First-principles data

compound  space group  theory  remark  PdSe$_{2}$–PdS$_{2}$ mixing energy (P$\bar{3}$m1 endmembers as reference) [meV atom⁻¹]
trigonal ordered PdSe$_{1.75}$S$_{0.25}$  No. 156  HSE06+D3(BJ)  doubtful: it includes the strain energy of another functional's geometry  2.767